Relaxed structures from a DFT study of Se on N's site in InAl7N8 (Cm)

They can include metastable forms and reference structures, such as a clean host or a free molecule. Learned potentials proposed many of the starting structures, and made any amorphous part.

A periodic cell (Al56In8N63Se, charge +1), relaxed in r2SCAN:
128
Lattice="-10.1702 -6.3149 -0.003 10.1702 -6.3149 0.003 0.0301 -6.3149 10.9582" pbc="T T T"
In -5.075 -9.459 0.01
N -2.959 -9.544 0.013
Al -0.004 -9.485 0.02
N 1.917 -9.459 0.016
N -7.959 -6.315 0.002
Al -5.732 -6.314 0.03
Se -3.282 -6.315 0.028
In -0.038 -6.315 0.001
N 2.086 -6.315 0.009
Al 5.054 -6.315 0.039
N 7.01 -6.315 0.024
In -5.075 -3.17 0.01
N 1.917 -3.171 0.016
N -2.959 -3.085 0.014
Al -0.003 -3.144 0.02
Al -2.529 -11.104 0.958
N -0.639 -10.951 1.014
Al 2.472 -10.984 1.004
Al -7.697 -7.96 1.001
N -0.594 -8.039 1.041
Al 2.543 -7.881 0.958
N 4.422 -7.782 1.013
Al 7.641 -7.84 0.962
N 4.422 -4.847 1.013
Al 2.543 -4.748 0.957
N -0.594 -4.589 1.041
N -0.639 -1.678 1.014
Al -2.422 -8.175 1.133
N -5.845 -7.841 1.062
N -5.846 -4.788 1.062
Al -2.421 -4.455 1.133
N -3.175 -11.072 2.764
Al 5.059 -11.06 2.771
Al -0.027 -11.035 2.776
N 1.875 -11.028 2.797
N -8.295 -7.916 2.793
Al -5.111 -7.884 2.768
N -3.185 -7.913 2.819
Al 0.028 -7.914 2.788
N 1.925 -7.911 2.777
Al 5.07 -7.875 2.757
N 6.995 -7.872 2.768
Al 10.143 -7.91 2.78
Al 5.07 -4.754 2.757
N -3.186 -4.717 2.819
Al 0.028 -4.715 2.788
N 1.926 -4.719 2.777
N -0.723 -9.468 3.53
N -5.798 -6.315 3.524
N 4.384 -6.315 3.527
N -0.724 -3.161 3.53
Al -2.5 -12.63 3.659
N -0.586 -12.629 3.673
Al 2.479 -12.63 3.665
Al -7.574 -9.475 3.666
N -5.659 -9.477 3.673
Al -2.609 -9.497 3.701
Al 2.596 -9.469 3.669
N 4.511 -9.467 3.676
Al 7.562 -9.447 3.704
Al -2.489 -6.315 3.665
N -0.569 -6.314 3.664
Al 2.502 -6.315 3.665
N -2.955 -12.63 5.486
Al -0.007 -12.629 5.517
N 1.943 -12.63 5.514
In -10.144 -9.476 5.476
N -8.039 -9.469 5.488
Al -5.106 -9.473 5.52
N -3.157 -9.467 5.514
In 0.026 -9.47 5.479
N 2.131 -9.476 5.491
Al 5.064 -9.472 5.524
N 7.013 -9.478 5.517
In -5.069 -6.315 5.481
N -2.96 -6.315 5.487
Al -0.017 -6.315 5.521
N 1.934 -6.315 5.509
In 5.101 -6.315 5.483
Al -2.523 -14.233 6.391
Al 2.571 -14.208 6.437
Al 2.571 -11.051 6.437
Al 7.635 -11.056 6.44
Al -7.616 -11.047 6.425
Al -2.523 -11.027 6.391
Al -2.535 -7.888 6.437
Al 2.554 -7.898 6.428
N -0.647 -14.099 6.49
N -0.647 -11.161 6.491
N -5.742 -10.939 6.489
N 4.445 -10.938 6.502
N -5.726 -8.006 6.499
N 4.428 -8.006 6.492
N -0.658 -7.783 6.49
N -0.659 -4.847 6.49
N -3.167 -14.248 8.182
Al 0.043 -14.209 8.219
N 1.942 -14.197 8.243
Al 5.091 -14.226 8.245
N -8.278 -11.05 8.226
Al 0.043 -11.051 8.219
N 1.941 -11.063 8.243
Al 10.157 -11.06 8.23
Al -5.095 -11.039 8.225
N -3.167 -11.011 8.182
Al 5.091 -11.033 8.245
N 7.008 -11.036 8.25
N -3.162 -7.909 8.246
Al -0.014 -7.885 8.227
N 1.892 -7.895 8.23
Al 5.075 -7.906 8.228
Al -2.468 -12.63 8.804
Al -7.637 -12.63 9.047
N -0.627 -12.63 8.961
N -5.767 -9.481 9.012
N 4.403 -9.463 9.015
N -0.683 -6.315 9.009
Al -2.477 -15.792 9.128
N -0.562 -15.779 9.142
Al 2.513 -15.789 9.13
N -5.743 -12.63 9.085
Al 2.604 -12.63 9.141
Al 7.588 -12.63 9.136
Al -2.478 -9.467 9.129
N -0.562 -9.48 9.143
Al 2.513 -9.471 9.13
N 4.525 -12.63 9.151
In -10.096 -12.629 10.946

A periodic cell (Al28In4N31Se, charge +1), relaxed in HSE06:
64
Lattice="-5.0701 6.3149 5.4776 5.0701 6.3149 -5.4776 -5.1002 6.3149 -5.4806" pbc="T T T"
Al -0.007 11.026 -8.151
N -0.725 9.453 -7.424
Al -2.614 9.432 -7.266
Al -2.509 12.628 -7.31
N -0.597 12.628 -7.297
Al -2.614 15.824 -7.266
N -2.924 6.313 -5.472
Se 1.806 6.313 -5.453
In 0.019 9.432 -5.475
Al -5.102 9.501 -5.46
N -3.184 9.468 -5.462
N 2.122 9.527 -5.465
In -5.066 12.628 -5.491
N -2.966 12.628 -5.485
Al -5.102 15.755 -5.46
N -3.184 15.788 -5.462
Al -0.654 6.313 -5.446
Al -0.038 12.628 -5.446
Al -2.534 11.025 -4.588
Al -2.534 14.231 -4.588
Al -2.639 7.945 -4.471
N -5.754 10.951 -4.48
N -0.662 11.142 -4.493
N -5.754 14.305 -4.48
N -0.779 7.84 -4.423
N -5.654 8.027 -4.445
N -5.654 17.229 -4.445
Al 2.68 8.171 -4.346
N -3.179 11.01 -2.79
Al 0 11.037 -2.758
N -3.18 14.246 -2.79
N -3.192 4.713 -2.665
Al -0.027 4.746 -2.723
N 1.907 4.707 -2.661
Al -5.078 7.915 -2.674
N -3.192 7.913 -2.665
Al -0.027 7.88 -2.723
N 1.907 7.919 -2.661
Al -5.113 11.043 -2.738
Al -5.113 14.213 -2.738
Al -2.482 12.628 -2.168
N -0.698 6.313 -1.957
N -0.632 12.628 -2.002
N -5.795 9.488 -1.946
Al -7.665 12.628 -1.9
N -5.768 12.628 -1.871
Al -2.488 3.148 -1.823
N -0.579 3.147 -1.815
Al -2.59 6.313 -1.814
Al -2.488 9.479 -1.823
N -0.579 9.479 -1.815
N -3.159 6.313 0.021
N -2.947 9.414 0.013
In -5.051 9.509 0.003
In -0.011 12.628 -0.011
Al -2.526 4.782 0.939
Al -2.526 7.844 0.939
N -5.732 7.799 0.984
Al -7.709 10.996 1.007
Al -2.39 10.771 1.132
N -5.849 11.101 1.055
N -3.176 4.737 2.74
Al -5.07 7.904 2.72
N -3.176 7.89 2.74

A periodic cell (Al28In4N31Se, net moment 1 μB), relaxed in HSE06 with forces of up to 0.19 eV/Å left:
64
Lattice="-5.0701 6.3149 5.4776 5.0701 6.3149 -5.4776 -5.1002 6.3149 -5.4806" pbc="T T T"
Al -0.018 11.03 -8.161
N -0.735 9.453 -7.424
Al -2.621 9.426 -7.265
Al -2.505 12.628 -7.3
N -0.597 12.628 -7.287
Al -2.621 15.829 -7.266
Se 1.77 6.312 -5.454
In 0.025 9.433 -5.485
Al -5.105 9.463 -5.458
N -3.18 9.466 -5.456
N 2.124 9.524 -5.472
In -5.067 12.628 -5.485
N -2.967 12.628 -5.478
Al -5.105 15.793 -5.457
N -3.18 15.79 -5.457
N -2.708 6.313 -5.435
Al -0.705 6.313 -5.433
Al -0.039 12.627 -5.44
Al -2.529 11.024 -4.58
Al -2.529 14.231 -4.581
Al -2.608 7.945 -4.465
N -5.757 10.939 -4.499
N -0.656 11.133 -4.505
N -5.757 14.316 -4.498
N -0.743 7.863 -4.399
N -5.686 8.015 -4.432
N -5.686 17.24 -4.431
Al 2.665 8.166 -4.341
Al -5.135 11.037 -2.751
N -3.214 10.985 -2.797
Al -5.135 14.219 -2.75
N -3.214 14.27 -2.797
N -3.196 4.716 -2.666
Al -0.023 4.738 -2.706
Al -5.088 7.91 -2.683
N -3.197 7.91 -2.666
Al -0.023 7.889 -2.705
Al -0.017 11.055 -2.748
N 1.903 4.712 -2.645
N 1.903 7.914 -2.646
Al -2.56 12.628 -2.196
N -0.754 12.628 -2.102
N -0.7 6.313 -1.951
N -5.805 9.487 -1.946
Al -7.679 12.628 -1.872
N -5.759 12.628 -1.897
Al -2.494 3.149 -1.826
N -0.587 3.143 -1.81
Al -2.593 6.313 -1.815
Al -2.494 9.476 -1.826
N -0.587 9.483 -1.809
N -3.158 6.313 0.021
N -2.947 9.417 0.006
In -5.045 9.507 -0.007
Al -2.528 4.775 0.937
Al -2.528 7.851 0.937
N -5.726 7.808 0.972
Al -7.678 10.995 1.012
Al -2.405 10.774 1.137
N -5.813 11.078 1.078
N -3.18 4.737 2.732
Al -5.087 7.886 2.73
N -3.18 7.889 2.732
In -5.045 6.313 5.39

A periodic cell (Al28In4N31Se, charge -1), relaxed in HSE06:
64
Lattice="-5.0701 6.3149 5.4776 5.0701 6.3149 -5.4776 -5.1002 6.3149 -5.4806" pbc="T T T"
Al -0.008 11.037 -8.18
N -0.738 9.464 -7.438
Al -2.618 9.423 -7.271
Al -2.492 12.628 -7.298
N -0.585 12.628 -7.292
Al -2.618 15.834 -7.271
Se 1.79 6.313 -5.462
Al -5.092 9.432 -5.463
In 0.048 9.431 -5.509
N -3.162 9.455 -5.457
N 2.142 9.518 -5.482
In -5.058 12.628 -5.485
N -2.957 12.628 -5.475
Al -5.092 15.824 -5.463
N -3.162 15.802 -5.457
N -2.561 6.313 -5.358
Al -0.669 6.313 -5.416
Al -0.032 12.628 -5.445
Al -2.509 11.021 -4.577
Al -2.509 14.235 -4.577
Al -2.564 7.937 -4.457
N -5.751 10.93 -4.522
N -0.635 11.116 -4.536
N -5.751 14.326 -4.522
N -0.692 7.889 -4.389
N -5.683 7.992 -4.44
N -5.683 17.264 -4.439
Al 2.678 8.159 -4.346
Al -5.169 11.034 -2.761
N -3.259 10.958 -2.815
Al -5.169 14.222 -2.761
N -3.259 14.298 -2.815
N -3.182 4.715 -2.664
Al -0.003 4.727 -2.7
Al -5.078 7.904 -2.703
N -3.182 7.912 -2.664
Al -0.003 7.9 -2.7
Al -0.02 11.086 -2.746
N 1.918 4.717 -2.643
N 1.918 7.91 -2.643
N -0.915 12.628 -2.292
Al -2.665 12.628 -2.237
N -0.685 6.313 -1.957
N -5.808 9.477 -1.961
N -5.776 12.628 -1.905
Al -2.488 3.139 -1.833
N -0.58 3.135 -1.814
Al -2.579 6.313 -1.82
Al -2.488 9.487 -1.833
N -0.58 9.492 -1.814
Al -7.772 12.628 -1.791
N -3.147 6.313 0.012
N -2.928 9.424 -0.004
In -5.022 9.51 -0.032
Al -2.519 4.772 0.927
N -5.705 7.825 0.941
Al -2.519 7.854 0.927
Al -7.635 11.004 1.02
Al -2.392 10.782 1.132
N -5.762 11.053 1.088
N -3.169 4.723 2.707
Al -5.09 7.855 2.732
N -3.169 7.903 2.707
In -5.032 6.313 5.255

A periodic cell (Al28In4N31Se, charge +1), relaxed in DD-RSH-CAM:
64
Lattice="-5.0701 6.3149 5.4776 5.0701 6.3149 -5.4776 -5.1002 6.3149 -5.4806" pbc="T T T"
Al -0.007 11.024 -8.152
N -0.725 9.453 -7.426
Al -2.614 9.431 -7.266
Al -2.507 12.628 -7.31
N -0.597 12.628 -7.297
Al -2.613 15.825 -7.266
N -2.924 6.313 -5.471
Se 1.81 6.313 -5.453
In 0.016 9.432 -5.474
Al -5.102 9.501 -5.458
N -3.183 9.468 -5.462
N 2.123 9.529 -5.463
In -5.068 12.628 -5.491
N -2.965 12.628 -5.486
Al -5.102 15.755 -5.459
N -3.183 15.788 -5.462
Al -0.659 6.313 -5.445
Al -0.038 12.628 -5.444
Al -2.533 11.026 -4.589
Al -2.533 14.23 -4.589
Al -2.637 7.945 -4.47
N -5.754 10.949 -4.479
N -0.662 11.144 -4.492
N -5.754 14.307 -4.479
N -0.782 7.838 -4.422
N -5.655 8.031 -4.443
N -5.655 17.225 -4.443
Al 2.682 8.177 -4.344
N -3.179 11.012 -2.792
Al 0 11.038 -2.758
N -3.179 14.245 -2.792
N -3.192 4.713 -2.666
Al -0.029 4.747 -2.724
N 1.908 4.705 -2.662
Al -5.077 7.917 -2.675
N -3.192 7.913 -2.666
Al -0.029 7.879 -2.724
N 1.908 7.922 -2.662
Al -5.114 11.042 -2.739
Al -5.114 14.214 -2.739
Al -2.48 12.628 -2.173
N -0.699 6.313 -1.959
N -0.632 12.628 -2.005
N -5.795 9.488 -1.948
Al -7.666 12.628 -1.899
N -5.771 12.628 -1.87
Al -2.488 3.148 -1.821
N -0.579 3.147 -1.815
Al -2.59 6.313 -1.815
Al -2.488 9.479 -1.821
N -0.579 9.479 -1.815
N -3.157 6.313 0.022
N -2.946 9.412 0.015
In -5.053 9.51 0.004
In -0.016 12.628 -0.01
Al -2.525 4.782 0.939
Al -2.525 7.845 0.939
N -5.732 7.797 0.986
Al -7.707 10.996 1.007
Al -2.388 10.765 1.134
N -5.852 11.104 1.055
N -3.176 4.737 2.74
Al -5.07 7.903 2.719
N -3.176 7.889 2.74

A periodic cell (Al28In4N31Se, charge -1), relaxed in DD-RSH-CAM:
64
Lattice="-5.0701 6.3149 5.4776 5.0701 6.3149 -5.4776 -5.1002 6.3149 -5.4806" pbc="T T T"
Al -0.009 11.034 -8.18
N -0.737 9.461 -7.438
Al -2.616 9.422 -7.272
Al -2.492 12.628 -7.299
N -0.586 12.628 -7.293
Al -2.616 15.834 -7.272
Se 1.795 6.313 -5.461
Al -5.091 9.435 -5.462
In 0.044 9.431 -5.506
N -3.16 9.455 -5.458
N 2.141 9.52 -5.482
In -5.06 12.628 -5.486
N -2.956 12.628 -5.477
Al -5.091 15.822 -5.462
N -3.16 15.801 -5.458
N -2.562 6.313 -5.363
Al -0.676 6.313 -5.415
Al -0.032 12.628 -5.445
Al -2.509 11.023 -4.579
Al -2.508 14.234 -4.58
Al -2.563 7.936 -4.458
N -5.75 10.929 -4.519
N -0.636 11.12 -4.535
N -5.75 14.327 -4.519
N -0.696 7.885 -4.388
N -5.685 8.001 -4.436
N -5.685 17.255 -4.436
Al 2.678 8.167 -4.344
Al -5.166 11.034 -2.762
N -3.254 10.962 -2.817
Al -5.166 14.222 -2.762
N -3.254 14.294 -2.817
N -3.183 4.715 -2.666
Al -0.005 4.728 -2.702
Al -5.079 7.907 -2.703
N -3.184 7.911 -2.666
Al -0.005 7.899 -2.702
Al -0.02 11.086 -2.747
N 1.917 4.714 -2.643
N 1.917 7.913 -2.643
N -0.906 12.628 -2.281
Al -2.655 12.628 -2.24
N -0.687 6.313 -1.959
N -5.807 9.48 -1.961
N -5.776 12.628 -1.905
Al -2.489 3.141 -1.832
N -0.582 3.136 -1.814
Al -2.58 6.313 -1.822
Al -2.489 9.486 -1.832
N -0.582 9.491 -1.814
Al -7.766 12.628 -1.795
N -3.145 6.313 0.012
N -2.929 9.421 -0.004
In -5.026 9.51 -0.028
Al -2.517 4.772 0.926
N -5.706 7.821 0.943
Al -2.517 7.855 0.926
Al -7.634 11.005 1.019
Al -2.392 10.774 1.134
N -5.766 11.057 1.089
N -3.169 4.723 2.705
Al -5.09 7.855 2.731
N -3.169 7.904 2.706
In -5.043 6.313 5.267

A periodic cell (Al28In4N31Se, net moment 1 μB), relaxed in DD-RSH-CAM with forces of up to 0.24 eV/Å left:
64
Lattice="-5.0701 6.3149 5.4776 5.0701 6.3149 -5.4776 -5.1002 6.3149 -5.4806" pbc="T T T"
Al -0.018 11.028 -8.161
N -0.734 9.452 -7.425
Al -2.619 9.426 -7.265
Al -2.505 12.628 -7.301
N -0.597 12.628 -7.288
Al -2.62 15.83 -7.265
Se 1.775 6.312 -5.453
In 0.022 9.434 -5.482
Al -5.105 9.466 -5.456
N -3.178 9.466 -5.456
N 2.124 9.527 -5.471
In -5.069 12.628 -5.486
N -2.966 12.628 -5.48
Al -5.104 15.789 -5.456
N -3.178 15.789 -5.457
N -2.714 6.313 -5.434
Al -0.715 6.313 -5.431
Al -0.04 12.627 -5.44
Al -2.528 11.026 -4.582
Al -2.528 14.229 -4.582
Al -2.606 7.946 -4.465
N -5.757 10.939 -4.497
N -0.657 11.136 -4.503
N -5.757 14.317 -4.497
N -0.746 7.86 -4.398
N -5.686 8.022 -4.43
N -5.686 17.234 -4.43
Al 2.668 8.176 -4.338
Al -5.135 11.037 -2.752
N -3.212 10.988 -2.798
Al -5.134 14.219 -2.752
N -3.211 14.267 -2.799
N -3.197 4.716 -2.668
Al -0.025 4.738 -2.708
Al -5.089 7.913 -2.684
N -3.198 7.91 -2.667
Al -0.025 7.888 -2.707
Al -0.016 11.056 -2.749
N 1.904 4.709 -2.646
N 1.904 7.917 -2.646
Al -2.554 12.628 -2.201
N -0.749 12.628 -2.099
N -0.701 6.313 -1.954
N -5.804 9.489 -1.948
Al -7.677 12.628 -1.872
N -5.761 12.628 -1.896
Al -2.494 3.15 -1.825
N -0.588 3.143 -1.811
Al -2.593 6.313 -1.817
Al -2.494 9.476 -1.825
N -0.588 9.483 -1.81
N -3.156 6.313 0.02
N -2.946 9.414 0.007
In -5.048 9.505 -0.005
Al -2.526 4.776 0.936
Al -2.526 7.851 0.937
N -5.727 7.804 0.974
Al -7.676 10.995 1.012
Al -2.402 10.765 1.14
N -5.816 11.081 1.079
N -3.179 4.737 2.731
Al -5.086 7.885 2.729
N -3.179 7.889 2.732
In -5.056 6.313 5.397
